Computed values

formula; space group; case; method; mean atomic volume [A^3/atom]
FePd2Ni5; I4/mmm; at 1.5 GPa; EAM (force field); 12.0